Computed values

r²SCAN+rVV10 run on alpha-cesium bifluoride finished: enthalpy of formation = -2.46 eV/atom [measured: formation enthalpy = -903.9 kJ/mol, or -2.342 eV/atom (298.15 K)]
DFT (PBE) run on rock-salt ScAs (Fm-3m) finished: enthalpy of formation = -1.38 eV/atom [measured: formation enthalpy = -65.2 kcal/mol (NaCl structure)]
DFT (r2SCAN) run on Cs8Sb2O9 (P-1) finished: enthalpy of formation = -1.60 eV/atom
DFT (r2SCAN) run on LuSb₂O₄Cl (No. 90), no spin finished: enthalpy of formation = -2.20 eV/atom
DFT (r2SCAN) run on AlRh₂Mg₂ (No. 123) finished: enthalpy of formation = -0.73 eV/atom
DFT (r2SCAN) run on sodium cuprate(III) (NaCuO₂) (No. 12) finished: enthalpy of formation = -1.16 eV/atom
DFT (r2SCAN) run on Pd₂Y₅Sb (No. 140) finished: enthalpy of formation = -0.83 eV/atom
DFT (r2SCAN) run on MoVAlO₇ (No. 2) finished: enthalpy of formation = -2.55 eV/atom
DFT (r2SCAN) run on SrPt2Sb2 (P4/nmm) finished: enthalpy of formation = -0.85 eV/atom
hybrid DFT (HSE06) run on Cd₂SbO₆P (No. 36) finished: enthalpy of formation = -1.69 eV/atom
DFT (r2SCAN) run on ZnIn2Ga2O7 (P-6m2) finished: enthalpy of formation = -1.92 eV/atom
DFT (r2SCAN) run on Al₄PtCaSi₂ (No. 123) finished: enthalpy of formation = -0.60 eV/atom
r²SCAN+rVV10 run on Sr9Sb2Se6 (P-31m) finished: enthalpy of formation = -1.97 eV/atom
DFT (r2SCAN) run on SrNi2B2 (I4/mmm) finished: enthalpy of formation = -0.24 eV/atom
DFT (r2SCAN) run on sodium tetrafluoroaluminate (NaAlF₄) (No. 5) finished: enthalpy of formation = -3.58 eV/atom
r²SCAN+rVV10 run on lithium hexafluorostannate (Li₂SnF₆) (No. 162) finished: enthalpy of formation = -3.03 eV/atom